Calculated properties

Hf6PbAs2 (space group #143) / SOGGA / calculated energy band gap 0.00 eV
LaYSn2Sb2O12 (space group P31m), +2.25% biaxial strain in the (0001) plane / HSE / calculated energy band gap 3.19 eV
TiMoCo (space group #44), keeping the WMoCo lattice / GGA-PBEsol / calculated energy band gap 0.00 eV
Ba3CaLa2N4 (space group #6), pressure: 6 GPa / r²SCAN / calculated energy band gap 0.00 eV
HfSTe (space group #39) / r2SCAN+rVV10 (remark: doubtful: the gap is so narrow that the bands may be crossed or inverted) / calculated energy band gap 0.04 eV
VPd3 (space group #194), +1.5% biaxial strain parallel to (0001) / HSE / calculated energy band gap 0.00 eV
Zn4O3S (space group #121) / B3LYP / calculated energy band gap 2.65 eV
Ca2Ir4InGe3 (space group #115) / HSE / calculated energy band gap 0.00 eV
C10H10O4Te2 (space group #2) / GGA-PBEsol / calculated energy band gap 2.39 eV
CoPtNi3Al3 (space group Amm2), +1.5% biaxial strain in the (010) plane / LDA / calculated energy band gap 0.00 eV
B19 TiPd (space group #51), under uniaxial strain of -2.4% in the [100] direction / HSE / calculated energy band gap 0.00 eV
ZrScGa4 (space group #191) / rev-vdW-DF2 / calculated energy band gap 0.00 eV